Simulation summary

Compound, Case, Functional, Mean N–Ga distance over 4 neighbors of the defect N atom in a 64-site cell with one k-point [Å]
gallium(III) arsenide, "vacancy–N complex (V(As)–N(As)), charge -1, C1 symmetry", HSE06 at r²SCAN's lattice, 2.073